Within r²SCAN-D4//ωB97X-D3(BJ), the gas-phase dissociative electron attachment e⁻ + CH2FCHF2 → CH2FCHF + F⁻ (parent molecule: 1,1,2-trifluoroethane) (remark: not checked against measurements) is found to have a thermochemical reaction threshold ΔE(0 K) of 1.59 eV.